Computed values

Calculations on MoPd$_{2}$Au$_{2}$ (P-3m1) with vdW-DF3-opt2 yield a density of states within about 0.2 eV of the Fermi level of 0.776 states/eV per atom.
With HSE06, we obtain for a neutral lanthanum-on-aluminum antisite (LaAl) in La$_{2}$RhAl$_{4}$Ge$_{2}$ (C2/m) (36-atom host supercell, chemical potentials taken from the elemental phases) (remark: doubtful: it includes the strain energy of another functional's geometry) a formation energy of 1.82 eV.
With r2SCAN, we obtain for a neutral sulfur-on-selenium antisite (SSe) (site 3 of 3) in HgZn$_{5}$S$_{3}$Se$_{3}$ (Pm) (24-atom host supercell, chemical potentials taken from the elemental phases) a formation energy of -0.22 eV.
With PBEsol, we obtain for Mn$_{6}$Ge$_{2}$P (P-62m) (remark: doubtful: it relaxed to a cell whose proportions differ from the given one's by over 8%; without LO-TO splitting) a highest zone-center phonon of 495 cm⁻¹.
Calculations on NbMo$_{8}$(110) (I4/mmm) (20.0 Å slab) with PBEsol yield a surface energy of 3.16 J/m².
With vdW-DF2, we obtain for La$_{6}$RuSn$_{2}$ (P-62m) a density of states within about 0.2 eV of the Fermi level of 1.277 states/eV per atom.
Calculations on In3GaSe2S2 (Pm) with SevenNet-0+D3(BJ) (machine-learned potential) (remark: without LO-TO splitting) yield a highest zone-center phonon of 286 cm⁻¹.
With PBE0, we obtain for a magnesium substitutional on manganese (MgMn) in CsMnTe$_{2}$ (P-1) (substituted fraction x = 1/8) (remark: doubtful) a computed widest gap near the Fermi level of 0.767 eV and a computed gap between filled and empty levels of 0.000 eV.
Calculations on HfVF$_{6}$ (Fm-3m) with PBEsol yield a largest spin moment on one atom of 2.155 μB.
With HSE06, we obtain for a neutral Ge vacancy (site 4 of 4) in SnSiGe2 (Pmc21) (32-atom cell) a computed gap between filled and empty levels of 0.000 eV.
With r2SCAN+SOC, we obtain for ZrAuAl$_{2}$ (P4/mmm) a density of states within about 0.4 eV of the Fermi level of 0.375 states/eV per atom.
Calculations on Mn8N (Fm-3m) with PET-OMat-S (machine-learned potential) yield a volume of 10.6 Å³ per atom.